DFT results

## YCuMgSe₃ (space group No. 11)
DFT-r2SCAN results
avg. Bader charge (Y): 1.95 e
avg. Bader charge (Cu): 0.26 e
avg. Bader charge (Mg): 1.69 e
avg. Bader charge (Se): -1.30 e